We ran MACE-MPA-0 (machine-learned potential) on B1 carborundum and found that its relative energy vs. the P3m1 polymorph is 765.1 meV/atom.
We ran PET-OMat-S (machine-learned potential) on the Co-Pd compound CoPd in Pm-3m, no. 221 and found that its relative energy vs. the P3m1 polymorph is 130.7 meV/atom.
When ordered In$_{0.5}$Ga$_{0.5}$Te in I4cm, no. 108 is calculated with PET-MAD-S 1.6 (machine-learned potential) (remark: doubtful: it includes the strain energy of another functional's geometry), the relative energy vs. the P3m1 polymorph is 84.71 meV/atom.
We ran MS2 on ordered Sn$_{0.5}$Ge$_{0.5}$ in P6$_{3}$/mmc, no. 194 (remark: doubtful: it includes the strain energy of another functional's geometry) and found that its relative energy vs. the P3m1 polymorph is 77.99 meV/atom.
When ordered InP$_{0.5}$As$_{0.5}$ in P-4m2, no. 115 is calculated with DFT (PBEsol), the relative energy vs. the P3m1 polymorph is -7.03 meV/atom.
When ordered Si$_{0.5}$Ge$_{0.5}$ in P6$_{3}$/mmc, no. 194 is calculated with revPBE (remark: doubtful: it includes the strain energy of another functional's geometry), the relative energy vs. the P3m1 polymorph is 339.8 meV/atom.
When silver thallium selenide (AgTlSe$_{2}$) in R-3m, no. 166 is calculated with vdW-DF-cx (remark: doubtful: it includes the strain energy of another functional's geometry), the relative energy vs. the P3m1 polymorph is -103.9 meV/atom.
When MgZn2O3 in P-3m1 is calculated with MACE-MPA-0 (machine-learned potential), the relative energy vs. the P3m1 polymorph is 72.56 meV/atom.